Relaxed structures from a DFT study of these cases:
- tetrakis(dimethylamido)hafnium adsorbed on a full inhibitor layer of butanethiol (bound by BuSH + OH* → C4H9S* + H2O; 5.5 per nm²) on hydroxylated wurtzite ZnO(0001), with 5.6 bridging OH per nm²
- the reaction [C4H9S]* + Hf(NMe2)4 → NMe2* + [C4H9S]Hf(NMe2)3 (Hf(NMe2)4 = tetrakis(dimethylamido)hafnium) at a full inhibitor layer of butanethiol (bound by BuSH + OH* → C4H9S* + H2O; 5.5 per nm²) on hydroxylated wurtzite ZnO(0001), with 5.6 bridging OH per nm²
- the reaction Hf(NMe2)4 → Hf(NMe2)3* + NMe2* (Hf(NMe2)4 = tetrakis(dimethylamido)hafnium) at a full inhibitor layer of butanethiol (bound by BuSH + OH* → C4H9S* + H2O; 5.5 per nm²) on hydroxylated wurtzite ZnO(0001), with 5.6 bridging OH per nm²
- tetrakis(dimethylamido)hafnium adsorbed on a full inhibitor layer of butanethiol (bound by BuSH + OH* → C4H9S* + H2O; 5.5 per nm²), less one molecule per cell, on hydroxylated wurtzite ZnO(0001), with 5.6 bridging OH per nm²
- the reaction Hf(NMe2)4 → Hf(NMe2)3* + NMe2* (Hf(NMe2)4 = tetrakis(dimethylamido)hafnium) at a full inhibitor layer of butanethiol (bound by BuSH + OH* → C4H9S* + H2O; 5.5 per nm²), less one molecule per cell, on hydroxylated wurtzite ZnO(0001), with 5.6 bridging OH per nm²
- the reaction O-H* + Hf(NMe2)4 → O-Hf(NMe2)3* + HNMe2 (Hf(NMe2)4 = tetrakis(dimethylamido)hafnium) at a full inhibitor layer of butanethiol (bound by BuSH + OH* → C4H9S* + H2O; 5.5 per nm²), less one molecule per cell, on hydroxylated wurtzite ZnO(0001), with 5.6 bridging OH per nm²
- the reaction [C4H9S]* + Hf(NMe2)4 → NMe2* + [C4H9S]Hf(NMe2)3 (Hf(NMe2)4 = tetrakis(dimethylamido)hafnium) at a full inhibitor layer of butanethiol (bound by BuSH + OH* → C4H9S* + H2O; 5.5 per nm²), less one molecule per cell, on hydroxylated wurtzite ZnO(0001), with 5.6 bridging OH per nm²

They can include metastable forms and reference structures, such as a clean host or a free molecule. Learned potentials proposed many of the starting structures, and made any amorphous part.

A slab (C40H104HfN4O64S8Zn64), relaxed in r2SCAN+rVV10 with the first 72 atoms held:
285
Lattice="12.9027 0 0 -6.4513 11.174 0 0 0 37.5" pbc="T T F"
H -0.041 1.796 6
H 6.411 1.796 6
H -1.653 4.59 6
H 4.798 4.59 6
H -3.266 7.383 6
H 3.185 7.383 6
H -4.879 10.177 6
H 1.572 10.177 6
O -0.044 1.796 6.964
O 3.194 1.811 6.997
O 6.407 1.796 6.964
O 9.645 1.811 6.997
O -1.657 4.589 6.964
O 1.581 4.605 6.997
O 4.794 4.589 6.964
O 8.033 4.605 6.997
O -3.27 7.383 6.964
O -0.032 7.398 6.997
O 3.182 7.383 6.964
O 6.42 7.398 6.997
O -4.883 10.176 6.964
O -1.644 10.192 6.997
O 1.569 10.176 6.964
O 4.807 10.192 6.997
Zn 4.696 0.817 7.592
Zn 11.148 0.817 7.592
Zn 1.662 0.919 7.626
Zn 8.113 0.919 7.626
Zn 3.084 3.61 7.592
Zn 9.535 3.61 7.592
Zn 0.049 3.712 7.626
Zn 6.5 3.712 7.626
Zn 1.471 6.404 7.592
Zn 7.922 6.404 7.592
Zn -1.564 6.506 7.626
Zn 4.887 6.506 7.626
Zn -0.142 9.197 7.592
Zn 6.309 9.197 7.592
Zn -3.177 9.299 7.626
Zn 3.275 9.299 7.626
O 1.54 0.836 9.559
O 7.991 0.836 9.559
O 4.808 0.884 9.586
O 11.26 0.884 9.586
O -0.073 3.629 9.559
O 6.379 3.629 9.559
O 3.196 3.677 9.586
O 9.647 3.677 9.586
O -1.686 6.423 9.559
O 4.766 6.423 9.559
O 1.583 6.471 9.586
O 8.034 6.471 9.586
O -3.298 9.216 9.559
O 3.153 9.216 9.559
O -0.03 9.264 9.586
O 6.421 9.264 9.586
Zn 3.163 1.796 10.166
Zn 9.615 1.796 10.166
Zn 1.551 4.59 10.166
Zn 8.002 4.59 10.166
Zn -0.062 7.383 10.166
Zn 6.389 7.383 10.166
Zn -1.675 10.177 10.166
Zn 4.776 10.177 10.166
Zn -0.034 1.787 10.272
Zn 6.417 1.787 10.272
Zn -1.647 4.58 10.272
Zn 4.804 4.58 10.272
Zn -3.26 7.374 10.272
Zn 3.191 7.374 10.272
Zn -4.873 10.168 10.272
Zn 1.578 10.168 10.272
O 9.647 1.83 12.139
O 1.527 4.531 12.137
O -0.031 7.425 12.14
O 4.763 10.118 12.14
O 6.383 1.734 12.206
O -0.05 1.801 12.224
O 3.155 1.793 12.16
O -1.662 4.589 12.225
O 4.819 4.626 12.205
O 7.999 4.588 12.159
O -3.29 7.32 12.204
O 3.177 7.391 12.22
O 6.389 7.382 12.159
O -4.853 10.213 12.205
O -1.669 10.173 12.16
O 1.568 10.175 12.225
Zn 11.225 0.814 12.745
Zn 1.548 6.404 12.733
Zn 8.059 0.883 12.801
Zn 6.411 3.614 12.778
Zn 3.186 3.669 12.763
Zn 9.602 3.675 12.843
Zn -1.614 6.473 12.803
Zn -3.261 9.201 12.775
Zn 6.42 9.255 12.773
Zn 4.735 0.848 12.854
Zn 1.56 0.889 12.889
Zn -0.067 3.656 12.904
Zn 7.967 6.437 12.859
Zn 4.792 6.481 12.878
Zn 3.166 9.245 12.902
Zn -0.068 9.266 12.861
O 11.24 0.68 14.68
O 8.166 0.945 14.734
O 6.399 3.464 14.702
O 3.309 3.733 14.704
O 1.568 6.271 14.664
O -1.501 6.532 14.737
O -3.261 9.052 14.696
O 6.555 9.315 14.715
O 4.663 0.853 14.849
O 9.573 3.722 14.839
O 1.508 0.918 14.876
O -0.148 3.654 14.892
O 7.909 6.445 14.855
O 4.745 6.517 14.86
O 3.097 9.242 14.89
O -0.078 9.32 14.864
Zn 6.417 1.65 15.424
Zn 9.762 1.833 15.408
Zn 4.902 4.615 15.398
Zn -3.242 7.248 15.433
Zn 0.096 7.419 15.411
Zn -4.746 10.192 15.415
Zn -0.172 1.754 15.502
Zn 3.128 1.913 15.493
Zn 1.602 4.483 15.452
Zn 7.899 4.553 15.489
Zn -1.708 4.7 15.498
Zn 3.067 7.341 15.486
Zn 6.365 7.494 15.509
Zn -1.765 10.138 15.505
Zn 4.846 10.061 15.457
Zn 1.556 10.295 15.515
S 6.774 0.197 17.303
S 11.188 1.567 17.31
S 1.952 3.007 17.307
S 6.355 4.413 17.28
S -2.904 5.773 17.299
S 1.549 7.105 17.284
S 5.197 8.605 17.325
S -3.278 9.941 17.311
H 8.421 1.831 18.032
H -1.43 7.52 18.103
H 3.954 0.873 18.163
H 3.285 4.791 18.25
H 6.532 10.409 18.232
H -0.888 3.581 18.338
H 7.116 6.421 18.376
H 2.303 9.096 18.402
C 7.612 1.284 18.523
H 4.037 3.212 18.507
C 3.09 3.756 18.543
C -1.749 6.552 18.499
H 7.313 8.842 18.467
C 6.36 9.371 18.53
C 3.377 0.051 18.594
H -0.865 5.915 18.579
C -1.567 2.789 18.664
C 6.477 5.586 18.677
C 1.679 8.251 18.701
H 2.386 0.434 18.848
H 6.854 2.019 18.802
H 10.35 3.233 18.823
H 5.475 5.98 18.866
H 0.676 8.631 18.91
H 9.053 0.02 19.489
H -1.42 10.207 19.485
H 3.286 7.209 19.643
C 8.124 0.545 19.744
H -0.026 1.748 19.712
H 8.057 4.54 19.672
H -3.265 7.415 19.737
C -2.416 6.728 19.848
C -2.358 10.671 19.811
C -1.037 2.119 19.919
C 2.489 3.7 19.935
C 7.044 4.892 19.902
C 2.275 7.544 19.906
C 5.807 9.309 19.941
H 1.579 4.311 19.959
H 4.881 9.895 19.994
H 0.951 10.952 20.046
H 11.254 1.239 20.149
H 6.449 3.998 20.118
H 1.692 6.641 20.126
H 2.176 2.673 20.155
H -2.83 5.768 20.181
H 5.535 8.274 20.181
H -2.964 9.88 20.267
H 5.055 1.329 20.378
H -1.008 8.197 20.546
H 9.021 2.315 20.577
H -5.857 10.873 20.75
C 4.394 0.583 20.837
H 3.738 5.22 20.801
C 8.362 1.504 20.907
H 4.394 3.601 20.928
H -0.418 3.941 20.892
H 7.665 6.685 20.926
C -1.452 7.26 20.9
H -5.155 9.27 20.866
H 2.88 9.349 20.9
C 3.466 4.179 21.003
H -0.621 6.554 21.022
C 6.807 9.826 20.97
H 3.467 1.11 21.092
C -1.003 3.044 21.131
C 7.071 5.787 21.135
C 2.337 8.432 21.143
H 7.411 1.981 21.17
H 6.053 6.135 21.35
H 10.884 3.395 21.354
H 1.321 8.743 21.419
H 9.904 0.351 21.904
H -0.51 10.646 21.877
C 5.028 0.031 22.105
C 8.949 0.828 22.137
H 0.597 1.995 22.145
H 4.017 7.423 22.065
H -2.97 8.19 22.131
H 8.646 4.704 22.16
C -2.137 7.489 22.237
C 3.003 7.741 22.323
C -0.417 2.348 22.352
C 2.9 4.051 22.41
C 7.631 5.066 22.354
C 6.293 9.697 22.397
H 8.28 0.052 22.516
H 1.93 4.55 22.487
H 5.314 10.172 22.506
H 11.886 1.479 22.629
H 7.018 4.197 22.609
H -2.542 6.557 22.641
H 2.446 6.851 22.622
H -2.106 10.518 22.612
H 2.747 3.002 22.677
H 6.178 8.647 22.677
H 5.29 0.824 22.81
H 9.123 1.545 22.943
H -1.451 7.895 22.983
H 6.97 10.163 23.116
H -0.367 3.012 23.216
H 3.565 4.494 23.155
H 7.67 5.719 23.228
H 3.077 8.401 23.191
H -0.306 5.471 23.304
H -4.331 8.501 24.066
H 1.184 9.484 24.142
H 0.767 6.525 24.246
C 0.072 5.686 24.318
H -0.569 9.688 24.266
H -2.44 4.68 24.399
H 0.643 4.801 24.64
C 0.367 9.756 24.829
H -4.014 6.999 24.939
H -3.292 10.615 24.915
C -4.155 8.076 25.065
H 0.508 10.814 25.101
N -0.999 5.995 25.234
C -1.94 4.903 25.356
H 7.827 8.23 25.649
H -1.449 3.975 25.691
N -3.005 8.669 25.709
C -3.156 10.099 25.879
N 0.331 8.897 25.994
H -2.72 5.138 26.089
H 2.427 8.752 26.225
Hf -1.298 7.716 26.283
H -2.271 10.53 26.358
H -4.026 10.346 26.505
C 1.526 9.02 26.798
H 1.668 10.049 27.162
H 1.472 8.363 27.669
H 0.109 5.78 28.045
N -1.427 7.2 28.249
C -0.56 6.184 28.81
H -2.997 8.481 28.788
H -1.135 5.342 29.225
C -2.346 7.726 29.235
H 0.063 6.584 29.624
H -2.987 6.936 29.654
H -1.815 8.192 30.078

A slab (C40H104HfN4O64S8Zn64), relaxed in r2SCAN+rVV10 with the first 72 atoms held:
285
Lattice="12.9027 0 0 -6.4513 11.174 0 0 0 37.5" pbc="T T F"
H -0.041 1.796 6
H 6.411 1.796 6
H -1.653 4.59 6
H 4.798 4.59 6
H -3.266 7.383 6
H 3.185 7.383 6
H -4.879 10.177 6
H 1.572 10.177 6
O -0.044 1.796 6.964
O 3.194 1.811 6.997
O 6.407 1.796 6.964
O 9.645 1.811 6.997
O -1.657 4.589 6.964
O 1.581 4.605 6.997
O 4.794 4.589 6.964
O 8.033 4.605 6.997
O -3.27 7.383 6.964
O -0.032 7.398 6.997
O 3.182 7.383 6.964
O 6.42 7.398 6.997
O -4.883 10.176 6.964
O -1.644 10.192 6.997
O 1.569 10.176 6.964
O 4.807 10.192 6.997
Zn 4.696 0.817 7.592
Zn 11.148 0.817 7.592
Zn 1.662 0.919 7.626
Zn 8.113 0.919 7.626
Zn 3.084 3.61 7.592
Zn 9.535 3.61 7.592
Zn 0.049 3.712 7.626
Zn 6.5 3.712 7.626
Zn 1.471 6.404 7.592
Zn 7.922 6.404 7.592
Zn -1.564 6.506 7.626
Zn 4.887 6.506 7.626
Zn -0.142 9.197 7.592
Zn 6.309 9.197 7.592
Zn -3.177 9.299 7.626
Zn 3.275 9.299 7.626
O 1.54 0.836 9.559
O 7.991 0.836 9.559
O 4.808 0.884 9.586
O 11.26 0.884 9.586
O -0.073 3.629 9.559
O 6.379 3.629 9.559
O 3.196 3.677 9.586
O 9.647 3.677 9.586
O -1.686 6.423 9.559
O 4.766 6.423 9.559
O 1.583 6.471 9.586
O 8.034 6.471 9.586
O -3.298 9.216 9.559
O 3.153 9.216 9.559
O -0.03 9.264 9.586
O 6.421 9.264 9.586
Zn 3.163 1.796 10.166
Zn 9.615 1.796 10.166
Zn 1.551 4.59 10.166
Zn 8.002 4.59 10.166
Zn -0.062 7.383 10.166
Zn 6.389 7.383 10.166
Zn -1.675 10.177 10.166
Zn 4.776 10.177 10.166
Zn -0.034 1.787 10.272
Zn 6.417 1.787 10.272
Zn -1.647 4.58 10.272
Zn 4.804 4.58 10.272
Zn -3.26 7.374 10.272
Zn 3.191 7.374 10.272
Zn -4.873 10.168 10.272
Zn 1.578 10.168 10.272
O 9.648 1.831 12.138
O 1.527 4.53 12.137
O -0.031 7.423 12.142
O 4.761 10.118 12.14
O 6.384 1.735 12.205
O -0.051 1.802 12.224
O 3.155 1.792 12.159
O -1.661 4.591 12.226
O 4.818 4.626 12.204
O 8 4.591 12.159
O -3.29 7.323 12.205
O 3.175 7.39 12.22
O 6.389 7.382 12.159
O -4.853 10.213 12.205
O -1.668 10.17 12.16
O 1.566 10.174 12.225
Zn 11.226 0.814 12.745
Zn 1.547 6.402 12.735
Zn 4.736 0.846 12.849
Zn 8.061 0.884 12.796
Zn 6.411 3.616 12.775
Zn 3.185 3.668 12.762
Zn 9.602 3.676 12.843
Zn -1.615 6.474 12.806
Zn -3.261 9.203 12.78
Zn 6.42 9.256 12.771
Zn 1.56 0.891 12.888
Zn -0.067 3.657 12.906
Zn 7.968 6.44 12.859
Zn 4.791 6.482 12.875
Zn 3.164 9.244 12.9
Zn -0.068 9.264 12.864
O 11.24 0.681 14.68
O 8.17 0.948 14.728
O 6.399 3.47 14.699
O 3.308 3.727 14.703
O 1.567 6.261 14.666
O -1.504 6.536 14.741
O -3.262 9.06 14.704
O 6.554 9.316 14.712
O 4.669 0.85 14.841
O 9.57 3.722 14.838
O 1.509 0.923 14.874
O -0.15 3.654 14.896
O 4.742 6.519 14.855
O 7.911 6.45 14.855
O 3.094 9.24 14.888
O -0.076 9.317 14.869
Zn 6.419 1.657 15.412
Zn 9.764 1.835 15.409
Zn 4.898 4.617 15.393
Zn -3.243 7.254 15.442
Zn 0.099 7.414 15.415
Zn -4.751 10.199 15.411
Zn -0.171 1.752 15.504
Zn 3.14 1.904 15.496
Zn 1.604 4.47 15.453
Zn 7.897 4.557 15.488
Zn -1.711 4.701 15.497
Zn 3.063 7.338 15.484
Zn 6.363 7.494 15.504
Zn -1.76 10.141 15.512
Zn 4.844 10.062 15.452
Zn 1.557 10.301 15.509
S 6.775 0.218 17.291
S 11.192 1.565 17.314
S 1.974 2.976 17.311
S 6.345 4.429 17.274
S -2.913 5.761 17.299
S 1.55 7.097 17.29
S 5.191 8.602 17.315
S -3.281 9.94 17.312
H 8.392 1.887 18.012
H -1.438 7.49 18.133
H 3.345 4.746 18.235
H 6.545 10.394 18.218
H 3.919 0.834 18.292
H -0.849 3.564 18.342
H 7.141 6.415 18.382
H 2.314 9.106 18.367
C 7.598 1.321 18.507
C -1.756 6.514 18.51
H 7.298 8.817 18.474
C 6.353 9.361 18.523
H 4.015 3.15 18.587
C 3.092 3.734 18.56
H -0.871 5.877 18.576
C -1.549 2.789 18.666
C 6.461 5.608 18.667
C 1.677 8.276 18.68
C -3.042 11.125 18.685
H 6.826 2.039 18.791
H 10.376 3.257 18.814
H 5.468 6.041 18.82
H 0.677 8.673 18.868
H 2.42 0.257 19.037
H -1.287 10.107 19.304
H 9.06 0.073 19.459
C 8.132 0.592 19.724
H -0.043 1.718 19.734
H 7.965 4.505 19.716
H 3.258 7.239 19.677
H -3.259 7.365 19.772
C -2.204 10.474 19.774
C -1.046 2.115 19.93
C 2.422 3.762 19.921
H 1.549 4.423 19.871
C 6.961 4.899 19.912
C -2.418 6.666 19.865
C 2.249 7.6 19.914
C 5.78 9.32 19.926
H 4.86 9.916 19.957
H 0.967 10.998 20.04
H 6.322 4.031 20.112
H 11.222 1.251 20.159
H 2.038 2.763 20.157
H -2.845 5.706 20.179
H 1.649 6.718 20.163
H 5.494 8.291 20.174
H -2.736 9.599 20.163
H 5.004 1.176 20.518
H 9.045 2.361 20.543
H -0.935 8.062 20.564
H -5.887 10.884 20.73
H 3.758 5.215 20.775
H 2.881 9.431 20.835
C 4.607 0.237 20.926
C 8.375 1.561 20.877
H -0.377 3.919 20.899
C -1.44 7.16 20.925
H -5.193 9.281 20.88
C 3.362 4.225 21.028
H 7.622 6.667 20.957
C 6.769 9.842 20.961
H 7.429 2.052 21.13
C -1 3.049 21.135
H 4.225 3.55 21.075
C 6.985 5.794 21.145
H -0.655 6.407 21.068
C 2.308 8.542 21.11
H 2.613 1.008 21.34
H 10.897 3.442 21.335
H 5.976 6.183 21.328
H 1.295 8.894 21.344
H -1.026 10.962 21.501
H 9.894 0.393 21.892
C 3.441 0.524 21.864
C 8.946 0.889 22.116
H 3.927 7.519 22.123
H -2.881 8.232 22.139
H 0.527 1.929 22.189
H 8.494 4.673 22.229
H 1.77 4.885 22.342
C -2.124 7.449 22.251
C 2.926 7.901 22.342
H -3.396 10.768 22.293
C -0.466 2.346 22.377
C 2.675 4.272 22.386
C 7.476 5.048 22.378
C 6.231 9.741 22.381
H 8.263 0.127 22.499
H 5.262 10.24 22.467
H 6.838 4.185 22.589
H -2.627 6.559 22.641
H 3.738 1.175 22.689
H 11.786 1.52 22.667
H 2.373 3.273 22.707
H 2.324 7.061 22.694
H 6.087 8.698 22.672
H 9.128 1.611 22.917
H -1.41 7.779 23.006
H 6.907 10.202 23.105
H -0.385 3.026 23.227
H 3.326 4.692 23.155
H 3.018 8.617 23.162
H 7.479 5.687 23.262
H 0.271 9.899 23.384
H -0.452 5.397 23.506
H -4.673 8.203 23.939
H -1.427 10.04 23.864
H 0.633 6.609 24.21
C -0.4 10.16 24.219
H 6.209 0.055 24.437
C -0.023 5.771 24.451
H -3.977 10.487 24.81
H -2.458 4.678 24.884
H 0.598 4.96 24.863
H 8.757 6.786 24.855
C -4.438 7.834 24.949
H 1.953 9.332 25.196
N -1.048 6.186 25.376
N -0.155 9.329 25.377
H 7.533 7.875 25.534
N -3.381 8.597 25.568
C -1.924 5.097 25.753
C -3.738 9.987 25.762
C 1.164 9.552 25.931
Hf -1.516 8.014 26.125
H -1.374 4.272 26.23
H -2.908 10.542 26.215
H 1.302 10.595 26.254
H -4.611 10.102 26.422
H -2.681 5.436 26.472
H 1.332 8.912 26.802
H 0.259 6.552 28.087
N -1.338 7.913 28.156
H -2.915 9.231 28.592
C -0.34 7.101 28.819
C -2.16 8.631 29.106
H 0.347 7.71 29.427
H -0.798 6.361 29.494
H -1.562 9.311 29.733
H -2.69 7.947 29.787

A slab (C40H104HfN4O64S8Zn64), relaxed in r2SCAN+rVV10 with the first 72 atoms held:
285
Lattice="12.9027 0 0 -6.4513 11.174 0 0 0 37.5" pbc="T T F"
H -0.041 1.796 6
H 6.411 1.796 6
H -1.653 4.59 6
H 4.798 4.59 6
H -3.266 7.383 6
H 3.185 7.383 6
H -4.879 10.177 6
H 1.572 10.177 6
O -0.044 1.796 6.964
O 3.194 1.811 6.997
O 6.407 1.796 6.964
O 9.645 1.811 6.997
O -1.657 4.589 6.964
O 1.581 4.605 6.997
O 4.794 4.589 6.964
O 8.033 4.605 6.997
O -3.27 7.383 6.964
O -0.032 7.398 6.997
O 3.182 7.383 6.964
O 6.42 7.398 6.997
O -4.883 10.176 6.964
O -1.644 10.192 6.997
O 1.569 10.176 6.964
O 4.807 10.192 6.997
Zn 4.696 0.817 7.592
Zn 11.148 0.817 7.592
Zn 1.662 0.919 7.626
Zn 8.113 0.919 7.626
Zn 3.084 3.61 7.592
Zn 9.535 3.61 7.592
Zn 0.049 3.712 7.626
Zn 6.5 3.712 7.626
Zn 1.471 6.404 7.592
Zn 7.922 6.404 7.592
Zn -1.564 6.506 7.626
Zn 4.887 6.506 7.626
Zn -0.142 9.197 7.592
Zn 6.309 9.197 7.592
Zn -3.177 9.299 7.626
Zn 3.275 9.299 7.626
O 1.54 0.836 9.559
O 7.991 0.836 9.559
O 4.808 0.884 9.586
O 11.26 0.884 9.586
O -0.073 3.629 9.559
O 6.379 3.629 9.559
O 3.196 3.677 9.586
O 9.647 3.677 9.586
O -1.686 6.423 9.559
O 4.766 6.423 9.559
O 1.583 6.471 9.586
O 8.034 6.471 9.586
O -3.298 9.216 9.559
O 3.153 9.216 9.559
O -0.03 9.264 9.586
O 6.421 9.264 9.586
Zn 3.163 1.796 10.166
Zn 9.615 1.796 10.166
Zn 1.551 4.59 10.166
Zn 8.002 4.59 10.166
Zn -0.062 7.383 10.166
Zn 6.389 7.383 10.166
Zn -1.675 10.177 10.166
Zn 4.776 10.177 10.166
Zn -0.034 1.787 10.272
Zn 6.417 1.787 10.272
Zn -1.647 4.58 10.272
Zn 4.804 4.58 10.272
Zn -3.26 7.374 10.272
Zn 3.191 7.374 10.272
Zn -4.873 10.168 10.272
Zn 1.578 10.168 10.272
O 9.646 1.829 12.139
O 1.533 4.534 12.138
O -0.031 7.42 12.139
O 4.759 10.117 12.139
O 6.385 1.735 12.206
O -0.045 1.8 12.223
O 3.161 1.792 12.162
O -1.662 4.588 12.224
O 4.822 4.629 12.204
O 8.002 4.589 12.158
O -3.291 7.32 12.205
O 3.178 7.393 12.223
O 6.387 7.381 12.161
O -4.855 10.212 12.205
O -1.674 10.177 12.16
O 1.563 10.176 12.225
Zn 11.227 0.815 12.739
Zn 1.55 6.406 12.739
Zn 8.06 0.884 12.805
Zn 6.413 3.616 12.774
Zn 3.191 3.669 12.762
Zn 9.603 3.673 12.845
Zn -1.615 6.471 12.803
Zn -3.262 9.201 12.776
Zn 6.417 9.255 12.77
Zn 1.567 0.888 12.888
Zn 4.742 0.851 12.864
Zn -0.064 3.658 12.895
Zn 7.966 6.437 12.859
Zn 4.79 6.481 12.886
Zn 3.161 9.249 12.904
Zn -0.074 9.263 12.85
O 11.25 0.682 14.671
O 8.168 0.945 14.739
O 6.407 3.472 14.696
O 3.319 3.735 14.702
O 1.572 6.278 14.672
O -1.503 6.528 14.736
O -3.264 9.05 14.699
O 6.547 9.317 14.711
O 9.576 3.718 14.84
O -0.102 9.311 14.848
O 1.524 0.918 14.876
O 4.68 0.86 14.863
O -0.141 3.659 14.881
O 7.906 6.444 14.857
O 4.742 6.516 14.872
O 3.081 9.255 14.893
Zn 6.431 1.672 15.444
Zn 9.77 1.827 15.409
Zn 1.608 4.488 15.44
Zn 4.913 4.612 15.408
Zn -3.243 7.244 15.434
Zn 0.091 7.418 15.414
Zn -4.755 10.187 15.419
Zn -0.155 1.759 15.484
Zn 3.137 1.92 15.5
Zn 7.903 4.553 15.493
Zn -1.705 4.695 15.494
Zn 3.064 7.355 15.493
Zn 6.365 7.498 15.506
Zn -1.778 10.143 15.499
Zn 4.837 10.066 15.452
Zn 1.512 10.293 15.504
S 6.764 0.22 17.316
S 11.226 1.569 17.287
S 1.956 3.044 17.305
S 6.369 4.368 17.295
S -2.904 5.768 17.297
S 1.537 7.168 17.298
S 5.191 8.602 17.32
S -3.302 9.945 17.312
H -1.466 7.544 18.101
H 8.084 2.045 18.198
H 3.324 4.834 18.193
H 3.808 0.887 18.251
H -0.948 3.615 18.331
H 7.08 6.416 18.346
H 2.263 9.23 18.314
H 6.497 10.409 18.254
H 8.879 0.487 18.453
C 7.922 1.01 18.51
C 3.084 3.823 18.533
C -1.752 6.563 18.49
H 7.282 8.846 18.507
C 6.325 9.371 18.549
C 3.208 0.05 18.616
H 4.011 3.247 18.556
H -0.849 5.952 18.551
C 1.631 8.402 18.645
C -1.572 2.778 18.654
C 6.463 5.573 18.666
H 2.187 0.412 18.764
H 10.321 3.159 18.833
H 5.451 5.946 18.845
H 0.622 8.791 18.804
H 0.042 1.839 19.695
H 8.077 4.62 19.693
H 3.223 7.451 19.702
H -1.614 10.403 19.731
C -2.405 6.708 19.849
H -3.291 7.349 19.752
C 7.369 0.961 19.922
C -0.996 2.127 19.897
C 2.434 3.862 19.903
H 1.534 4.487 19.856
C 7.047 4.929 19.91
C 2.195 7.775 19.906
C 5.733 9.307 19.944
C -2.658 10.686 19.908
H 6.429 1.525 19.966
H 4.79 9.867 19.961
H 11.363 1.198 20.103
H 6.489 4.014 20.143
H 2.099 2.855 20.174
H -2.761 5.729 20.192
H 1.625 6.872 20.152
H 5.482 8.268 20.187
H -3.187 9.773 20.203
H 0.672 11.099 20.181
H -1.075 8.258 20.519
H 4.23 1.455 20.714
H 8.574 2.566 20.692
H 3.655 5.422 20.745
H 9.313 0.985 20.835
H 2.725 9.642 20.842
H -5.996 10.911 20.763
C 8.361 1.52 20.936
H 7.588 6.772 20.884
C -1.453 7.297 20.883
H -5.265 9.328 20.946
C 3.718 0.539 21.032
H 4.308 3.811 20.962
H -0.455 3.93 20.951
C 3.377 4.389 20.98
H -0.579 6.642 20.986
C 6.682 9.865 20.999
C -1.055 3.029 21.126
C 7.026 5.86 21.116
C 2.184 8.723 21.1
H 2.67 0.818 21.195
H 10.816 3.372 21.274
H 5.993 6.174 21.31
H 1.151 9.026 21.315
H 3.815 7.735 22.13
H -3.018 8.104 22.139
H 0.451 1.943 22.247
H 8.63 4.876 22.195
C -2.124 7.481 22.233
H -1.099 10.873 22.176
C 4.323 0.032 22.332
C 2.8 8.084 22.337
C 7.868 1.408 22.37
C -0.572 2.308 22.376
C 2.755 4.318 22.367
H 1.794 4.838 22.388
C 7.599 5.2 22.363
C 6.116 9.76 22.408
H 6.898 1.899 22.492
H 5.119 10.205 22.463
H 11.699 1.441 22.587
H 7.018 4.315 22.637
H 7.741 0.36 22.655
H 2.569 3.28 22.656
H -2.439 6.521 22.652
H 2.213 7.22 22.657
H 6.025 8.714 22.716
H -2.693 10.356 22.724
H -1.461 7.955 22.961
H 4.338 0.807 23.103
H 8.567 1.865 23.074
H 3.397 4.769 23.126
H 6.749 10.269 23.137
H 7.597 5.88 23.216
H 2.855 8.783 23.174
H -0.586 2.956 23.254
H -0.434 5.386 23.348
H -4.368 8.829 24.049
H 0.896 9.714 24.082
H 0.689 6.368 24.308
H -2.652 4.759 24.408
C -0.066 5.582 24.369
H -0.814 10.001 24.439
H -4.02 7.193 24.619
H 0.429 4.661 24.714
C 0.178 9.923 24.89
C -4.207 8.217 24.95
N -1.133 5.982 25.253
H -3.454 10.75 25.319
H 0.437 10.911 25.303
C -2.163 4.972 25.373
H 7.751 8.225 25.516
N -3.099 8.706 25.736
H -1.762 4.02 25.755
H 2.289 8.575 25.871
N 0.198 8.892 25.906
H -2.946 5.294 26.072
C -3.307 10.071 26.173
Hf -1.405 7.703 26.287
C 1.479 8.817 26.575
H -2.438 10.44 26.73
H -4.188 10.169 26.826
H 1.743 9.77 27.058
H 1.465 8.045 27.348
H -0.466 5.34 28.077
N -1.38 7.218 28.27
H -2.336 9.007 28.826
C -0.866 5.997 28.852
C -1.936 8.094 29.279
H -1.649 5.443 29.393
H -0.06 6.199 29.573
H -2.76 7.616 29.831
H -1.179 8.396 30.018
